{"formula": "Ti3Ta2Nb2Ru7", "sg": "Pm", "case": "neutral missing Ti atom (V_Ti) (site 3 of 3), 28-atom host supercell", "xc": "r2SCAN+D3(BJ)-ATM", "electronic density of states near the Fermi level (within about 0.4 eV) [states/eV per atom]": 0.612}
{"formula": "Ba8Sr6Ir", "sg": "R-3", "xc": "HSE12s", "electronic density of states near the Fermi level (within about 0.4 eV) [states/eV per atom]": 1.106}